According to DFT-r2SCAN, Mn₈Co₃Ni₂Pd₃ in Pm3̄m, #221 has a largest atomic magnetic moment of 3.69 μ_B, a saturation magnetic polarisation Js of 2.06 T, a magnitude of the spin polarization at the Fermi level of 44 % and an E(lowest non-FM order) − E(FM) of 109.8 meV per magnetic atom. According to r²SCAN+U fit to orders, Cd₂Mn₃O₈ in C2/m, #12 has a magnon bandwidth W from a fit to the energies of magnetic configurations of 28 meV, a Weiss constant from a fit to ordered spin states of 94 K and a spin-wave stiffness constant from a fit to the energies of magnetic configurations of 14 meV Å². At the r²SCAN+rVV10 level, La₄O₅Se₂ in C2/m, #12 shows a magnetization M of 0.0 μ_B/atom. At the DFT-PBE level, PdAs2 in Pa-3 shows a ΔEf of -0.3 eV per atom.